Compound, Space group, Theory, Result
Br₈KPb₂U, P2/m, r2SCAN+U, mean Bader charge (K) 0.85 e; mean Bader charge (Pb) 1.24 e; mean Bader charge (U) 2.04 e; mean Bader charge (Br) -0.67 e
Cu₇Ni₄Rh, P1̄, DFT-r2SCAN, mean Bader charge (Ni) 0.00 e; mean Bader charge (Rh) -0.39 e; mean Bader charge (Cu) 0.06 e
CuGa₂Ti₃, Cmmm, DFT-r2SCAN, mean Bader charge (Ti) 1.05 e; mean Bader charge (Cu) -1.05 e; mean Bader charge (Ga) -1.05 e
C₄H₄BrCsN₂O₃, P2₁/c, r2SCAN+rVV10, mean Bader charge (Cs) 0.89 e; mean Bader charge (C) 1.25 e; mean Bader charge (O) -1.24 e; mean Bader charge (N) -1.34 e; mean Bader charge (H) 0.32 e; mean Bader charge (Br) -0.77 e
Ag₂In₂Mg, P3̄m1, DFT-r2SCAN, mean Bader charge (Mg) 1.54 e; mean Bader charge (Ag) -0.90 e; mean Bader charge (In) 0.12 e
KAg3O2, Ibam, DFT-r2SCAN, mean Bader charge (K) 0.80 e; mean Bader charge (Ag) 0.45 e; mean Bader charge (O) -1.08 e
Pt₂S₄Sr, P2₁/m, DFT-r2SCAN, mean Bader charge (Sr) 1.59 e; mean Bader charge (Pt) 0.21 e; mean Bader charge (S) -0.50 e
Ba₄Bi₃O₁₂Sr, Im3̄m, DFT-r2SCAN, mean Bader charge (Ba) 1.61 e; mean Bader charge (Sr) 1.58 e; mean Bader charge (Bi) 2.45 e; mean Bader charge (O) -1.28 e
Ca₃InO, Pm3̄m, DFT-r2SCAN, mean Bader charge (Ca) 1.34 e; mean Bader charge (In) -2.43 e; mean Bader charge (O) -1.58 e
Cr₂N₇Sr₅, P1̄, DFT-r2SCAN, mean Bader charge (Sr) 1.49 e; mean Bader charge (Cr) 1.66 e; mean Bader charge (N) -1.54 e
AlMnTi₂, P4/mmm, DFT-r2SCAN, mean Bader charge (Ti) 1.06 e; mean Bader charge (Mn) -1.29 e; mean Bader charge (Al) -0.83 e
TaNbInC, P-6m2, DFT-r2SCAN, mean Bader charge (Ta) 1.29 e; mean Bader charge (Nb) 1.19 e; mean Bader charge (In) -0.52 e; mean Bader charge (C) -1.96 e
AcGaS₄Sr, P2₁/m, r2SCAN+rVV10, mean Bader charge (Sr) 1.59 e; mean Bader charge (Ga) 1.25 e; mean Bader charge (Ac) 2.09 e; mean Bader charge (S) -1.23 e
F₃OSb, Cmcm, r2SCAN+rVV10, mean Bader charge (Sb) 3.37 e; mean Bader charge (O) -1.29 e; mean Bader charge (F) -0.70 e
AgKS₂Zn, Cmme, r2SCAN+rVV10, mean Bader charge (K) 0.85 e; mean Bader charge (Ag) 0.26 e; mean Bader charge (Zn) 0.91 e; mean Bader charge (S) -1.01 e
In₂PtSc₃, Cmmm, DFT-r2SCAN, mean Bader charge (Sc) 1.48 e; mean Bader charge (Pt) -2.27 e; mean Bader charge (In) -1.09 e